Calculated properties

Crystal & Space group & Case & Functional & Remark & Substitution energy [eV] \\
\hline
Ba5Nb4O15 & P-3m1 & Ag substituting for Nb (6-fold site), 1 in 4 & HSE06 & - & 13.8 \\
HfTiAg2 & P4mm & Nb substituting for Hf, 1 in 8 & r²SCAN+D3(BJ)-ATM+SOC & doubtful: it includes the strain energy of another functional's geometry & 0.7 \\
Heusler FeCo2Ga & - & tin-for-iron substitution (Sn_Fe), 1 of 8 replaced & MS1 & doubtful: it includes the strain energy of another functional's geometry & 1.4 \\
lanthanum titanium trioxide (LaTiO3) & R-3c, No. 167 & chlorine-for-oxygen substitution (Cl_O), 1 of 18 replaced & HSE06 & - & 4.2 \\
Ti2Ni2Ag & P4/mbm, No. 127 & zirconium-for-titanium substitution (Zr_Ti), 1 of 12 replaced & PET-OMAD-S (machine-learned potential) & - & 0.0 \\
Sc2RuZn2 & I4/mmm, No. 139 & copper-for-zinc substitution (Cu_Zn), 1 of 10 replaced & MACE-MPA-0 (machine-learned potential) & - & 0.0 \\
silver bismuth ditelluride (AgBiTe2) & R-3m, No. 166 & iodine-for-tellurium substitution (I_Te), 1 of 14 replaced & GGA-PBEsol & - & -0.2 \\
ordered Sn0.5Si3.5Ge3C & Cm, No. 8 & nitrogen-for-carbon substitution (N_C) (4-fold site), 1 of 6 replaced & optB86b-vdW & doubtful: it includes the strain energy of another functional's geometry & -0.8 \\
Nb3TiC2Ge2 & P3m1, No. 156 & vanadium-for-titanium substitution, 1 of 4 replaced & GGA-PBEsol & - & 0.8 \\
K2WO3S & P-1, No. 2 & antimony-for-sulfur substitution (Sb_S), 1 of 4 replaced & WC & doubtful: it includes the strain energy of another functional's geometry & 3.6 \\
Sr2ZnTeO6 & C2/m & F substituting for O (5-fold site), 1 in 24 & r²SCAN & - & -0.1 \\
Pd3AuSb8 & R-3, No. 148 & lead-for-antimony substitution (Pb_Sb) (next to 1 Au, 2 Pd and 1 Sb), 1 of 16 replaced & r²SCAN & - & 0.3 \\
Ni2SnAs & Pmmn & Cd substituting for Sn, 1 in 8 & GGA-PBEsol & - & 0.6 \\
wolframite indium orthotantalate & P2/c, No. 13 & molybdenum-for-tantalum substitution (Mo_Ta), 1 of 4 replaced & r²SCAN+D3(BJ) & doubtful: it includes the strain energy of another functional's geometry & 4.2 \\
MgTa2Pd9 & P4/mmm & Sc substituting for Ta, 1 in 8 & PET-OMat-S (machine-learned potential) & - & -1.9 \\
Ti4SnTe8 & R-3m, No. 166 & selenium-for-tellurium substitution (Se_Te) (4-fold site), 1 of 16 replaced & r²SCAN+D3(BJ)-ATM & - & -0.8 \\